[r2SCAN+U] orthorhombic MnAlBO4 [Pnma]: atomic volume = 9.3 Å³ per atom
[DFT-r2SCAN] monoclinic KAg2PaTe4 [C2/m]: calculated band gap = 0.65 eV
[DFT-PBEsol] cubic ScZr3N4 [Pm-3m]: formation energy from the elements = -2.00 eV per atom
[DFT-r2SCAN] monoclinic ordered AlAs0.4375P0.5625 [P2/m]: atomic volume = 21.6 Å³ per atom